Calculated properties

Task: estimate the DFT (r2SCAN) result for Ta substituting for Hf complexed with La substituting for Hf in polar orthorhombic HfO2 in Pca21.
Answer: pairing energy (> 0 is attractive) for La_Hf (q = 0) + Ta_Hf (q = +1) → (La_Hf-Ta_Hf) (q = +1) 0.16 eV, pairing energy (> 0 is attractive) for La_Hf (q = -1) + Ta_Hf (q = +1) → (La_Hf-Ta_Hf) (q = 0) 0.31 eV, pairing energy (> 0 is attractive) for La_Hf (q = -1) + Ta_Hf (q = 0) → (La_Hf-Ta_Hf) (q = -1) 0.21 eV and pairing energy (> 0 is attractive) for La_Hf (q = -1) + Ta_Hf (q = -2) → (La_Hf-Ta_Hf) (q = -3) 0.25 eV